DFT results

## Pb2BaSe3 (Immm)
r2SCAN+rVV10 results
VBM-referenced center of mass of the occupied Se 4p partial DOS: -1.68 eV

## Y4PdAu3 (Pmm2)
r²SCAN results
worst-axis ρ0λ: 28.6 ×10⁻¹⁶ Ω m²

## C19H16N2 (P-1)
r2SCAN+rVV10 results
convex hull distance ΔE_hull: 135 meV atom⁻¹
atomization energy per atom: 5.26 eV atom⁻¹
density: 1.35 g/cc

## AgPtPdSc (Pmmm)
r²SCAN results
electronic density of states at the Fermi level N(EF): 0.15 per eV per atom

## Ba10Cu5O17 (P-1)
HSE results
largest absolute integrated magnetization in any Cu atomic sphere: 0.74 μB
largest absolute integrated magnetization in any O atomic sphere: 0.33 μB

## Al4FeLa (Pmma)
r²SCAN results
ΔEf: -0.38 eV atom⁻¹

## AgPdS2O8 (C2/m)
r²SCAN results
Vzz at the Ag nucleus: 3.90 ×10²¹ V/m²
η of the EFG at Ag: 0.55
Vzz at the S nucleus: -2.99 ×10²¹ V/m²
η of the EFG at S: 0.56
absolute value of the nuclear quadrupole coupling constant of sulfur: 5.01 MHz
maximum sulfur nuclear quadrupole resonance (NQR) frequency: 2.63 MHz

## OsRuSrO6 (P312)
r²SCAN results
atomic volume: 13.9 A^3/atom